DFT results

ωB97X-D3(BJ) run on gaseous Ti(NCO)(OMe)3⁻, doublet, anion of: (isocyanato)trimethoxotitanium finished: minimum Hirshfeld spin population on a single methoxide ligand = 0.01, max Hirshfeld ρ_spin(OMe) over individual ligands = 0.04
HSE06 on r²SCAN geometries run on amorphous InGaZnO_x (In/Ga/Zn molar ratio 2/2/1), In atom (bonded to 6 O; 2.68 Å from the defect) at interstitial H (charge +1; as a hydroxyl; nearest metals In at 2.6 Å, Ga at 2.6 Å, In at 2.7 Å, Ga at 2.7 Å and Ga at 3.0 Å) (remark: such values missed their lab check, which had only other elements; a learned potential made the glass; the sign means little, as η is near 1) finished: nuclear quadrupole interaction constant C_Q(¹¹⁵In) = -166 MHz
rev-vdW-DF2//r²SCAN+rVV10 run on OH-terminated α-cristobalite SiO2(101), 4.9 single SiOH/nm², reaction O-Zr(NEtMe)3* + NH3 → O-Zr(NH2)(NEtMe)2* + HNEtMe (co-reactant's ligand exchange; following O-H* + Zr(NEtMe)4 → O-Zr(NEtMe)3* + HNEtMe; the grafted Zr is bonded to one O and one OH of the surface), A = 1.63 nm² per surface cell (remark: r2SCAN+rVV10 missed its lab check on barriers; a lower path may exist) finished: forward reaction barrier from the adsorbed state = 0.59 eV, saddle-point energy relative to the separated reactants = -0.16 eV, reverse activation energy from an intermediate = 0.30 eV, overall energy barrier including desorption (largest rise from any state to a later one) = 1.28 eV
HSE06 (relaxed in HSE06) run on molecular O2 at an interstitial site in a-InGaZnO4, at the edge of a void, where it stays an S = 1 O2 molecule at net charge 0, neither O attached to a metal atom (remark: a learned potential made the glass; not checked against measurements, and a related check on crystals missed; one site in one model; includes a lasting rearrangement of the glass) finished: (0/-2) CTL below the CBM = 0.44 eV, (0/-1) CTL below the CBM = 0.41 eV, (-1/-2) CTL below the CBM = 0.47 eV
PBEsol on HSE06 geometries run on Al2O3/Al0.25Ga0.75N(0001), O vacancy with added 2 F (charge 0; 1.2 Å into the amorphous Al2O3 from the interface at the N face (000-1) of Al0.25Ga0.75N; nearest its centre are F at 1.0 Å, F at 1.2 Å and Al at 1.7 Å) in a stack (remark: atoms' shifts narrowly missed their lab check; one small model of the interface; the glass has partly ordered) finished: initial-state N 1s binding energy shift due to the defect, for a single atom 4.0 Å from the defect centre = -0.03 eV
optB88-vdW//rev-vdW-DF2 run on MoO(OH)Cl2/Mo(110) (remark: the same calculation in rev-vdW-DF2 missed its lab check) finished: ΔE_form (ref. Mo(s), HCl(g), H2O(g), H2(g)) = -5.44 eV
r²SCAN run on Cl on O's site in amorphous In-Ga-Zn oxide (In:Ga:Zn = 1:1:4), at an O site originally bonded to Ga at 1.85 Å, Ga at 1.85 Å, Zn at 1.92 Å (remark: a learned potential made the glass; not checked against measurements; one site in one model) finished: O-vacancy filling reaction energy vs. ½Cl2 (q_empty = 0, q_filled = +1, E_F at CBM, favorable below zero) = -2.10 eV, O-vacancy filling reaction energy vs. ½Cl2 (q_empty = +2, q_filled = +1, E_F at CBM, favorable below zero) = -2.01 eV
PBEsol run on titanium nitride (TiN) in Fm-3m, no. 225, fully relaxed (001)[110] shear deformation (remark: the same calculation in r2SCAN missed its lab check) finished: theoretical strength in shear τ_th (first local maximum of the Cauchy stress) = 36.3 GPa
HSE06 on r²SCAN geometries run on amorphous InGaZnO_x (In/Ga/Zn molar ratio 1/2/1), Zn atom (neighbours O at 1.89, 1.99 and 2.01 Å; nearest metal Ga at 2.91 Å; 1.77 Å from the defect) at an O vacancy (charge +1; the missing O was bonded to 2 Ga and 1 Zn; nearest metals Zn at 1.8 Å, Ga at 1.9 Å, Ga at 2.3 Å, Ga at 2.9 Å and Ga at 3.6 Å) (remark: a learned potential made the glass; this form is never the stable one in HSE06) finished: site-projected s spin magnetisation (PAW sphere) = 0.029 electrons, p-electron spin moment of the atom within its PAW sphere = 0.040 electrons, d-projected spin population within the atomic PAW sphere = 0.012 electrons
LAK run on interstitial oxygen in an a-HfO2 stack contacted on both sides by TiN(001) electrodes, 1.7 Å from the outermost electrode layer at interface 1, areal density 8.6×10¹³ cm⁻² (remark: one site in one model; the defect moves or rebonds away from this site; includes a wider rearrangement of the stack; not checked against measurements) finished: formation energy with E_F at the electrode Fermi level, relative to O2 molecules = -4.24 eV
HSE06 ΔSCF on r²SCAN geometries run on a-InGaO (In:Ga = 3:1), In atom (with a share of the trapped electrons; neighbours O at 2.08, 2.10, 2.19, 2.27 and 2.38 Å; nearest metal In at 3.05 Å; 5.49 Å from the defect) at interstitial H (charge -1; as a hydroxyl; nearest metals In at 2.6 Å, Ga at 2.6 Å, In at 2.8 Å, In at 2.8 Å and In at 3.1 Å) (remark: not checked against measurements; a learned potential made the glass; it may ionize in a larger cell; metals trap two of the electrons, and in HSE06 such forms are almost never as stable as charge +1; includes a lasting rearrangement of the glass; without the cell's charged background, about 0.2 eV higher per unit of positive charge) finished: In 3d core-level shift (CLS) from the mean In binding energy in the pristine film = -0.91 eV
B2GP-PLYP-D3(BJ)//ωB97X-D3(BJ) run on gaseous Nb(OEt), name: ethoxoniobium (remark: the singlet is spin-contaminated, so the true gap may differ much) finished: ΔE_elec(singlet − quintet) = 0.47 eV